Calculated properties

PBE0@PBE predicts that a sheet of orthorhombic ordered W₀.₅Mo₀.₅Te₂ [Pmma] (2 monolayers) has an electron affinity (EA) of 3.18 eV.

DFT-r2SCAN gives rhombohedral NaNbO₃(11-20) [R3c] (5.5 Å thick film) an electron affinity (EA) of 2.28 eV.

rev-vdW-DF2 gives a sheet of GeBiSbTe4 [R3m] (1 layer) (remark: doubtful) an electron affinity (EA) of 4.99 eV.

HSE06@PBE gives α-Li₂O(1 1 1) (15.9 Å thick film) an electron affinity (EA) of 0.89 eV.

In the lab, TiO2 (rutile, P42/mnm) shows an electron affinity of 3.9 eV (approximate). DFT-PBEsol predicts that a (0 0 1)-oriented surface of rutile (TiO₂) (4.4 Å thick film) has an electron affinity (EA) of 4.00 eV.

DFT-PBEsol gives the (11-20) surface of AlBN2 [R3m] (7.2 Å film) an electron affinity (EA) of 3.16 eV.

PBE+D3(BJ) predicts that a sheet of monoclinic BiSbTe₃ [P2/m] (2 monolayers) has an electron affinity (EA) of 4.34 eV.

In the lab, the (110) surface of AlSb (F-43m) shows an electron affinity of 3.65 eV (single crystal, (110) face, photoelectric threshold minus gap). DFT-PBE predicts that AlSb(1 1 0) (6.6 Å thick film) has an electron affinity (EA) of 4.85 eV.

DFT-PBEsol predicts that trigonal GaAlNAs(11-20) [P3m1] (7.0 Å thick film) has an electron affinity (EA) of 3.99 eV.

DFT (LDA) predicts that a sheet of W2S3Se [Pm] (2 layers) (remark: doubtful) has an electron affinity (EA) of 4.11 eV.

PBE0@PBE gives a sheet of monoclinic ordered MoS₀.₅Se₁.₅ [C2/m] (layer number N = 1) (remark: doubtful) an electron affinity (EA) of 3.30 eV.

PBE+D3(BJ) predicts that a sheet of rhombohedral CdCl₂ [R-3m] (4 monolayers) has an electron affinity (EA) of 4.38 eV.

In the lab, MgO (Fm-3m) shows an electron affinity of 1.2 eV. DFT-PBEsol gives wurtzite MgO(10-10) [P6₃mc] (11.4 Å thick film) an electron affinity (EA) of 2.61 eV.

As measured, SiO2 (amorphous) has an electron affinity of 0.9 eV (298 K). DFT (LDA) predicts that the (001) surface of alpha-cristobalite SiO2 [P41212] (7.1 Å film) has an electron affinity (EA) of 4.09 eV.

revPBE+D3(BJ) gives CuPt-ordered Ga₀.₅Al₀.₅As(11-20) (4.0 Å thick film) an electron affinity (EA) of 3.39 eV.

HSE06@PBE predicts that monoclinic LiPbOI(0 1 0) [C2/m] (6.1 Å thick film) has an electron affinity (EA) of 2.60 eV.